Simulation summary

formula  system  theory  remark  q (E_VBM ≤ E_F ≤ E_CBM, In0.5Ga0.5As) [e]
vacant O site near the boundary between Al2O3 and In0.5Ga0.5As(110)  3.3 Å into the amorphous Al2O3 from interface 2, the lower (110) face of In0.5Ga0.5As against Al2O3, at a site bonded to 3 Al  HSE06  one site in one model; shallow levels aren't counted  0.00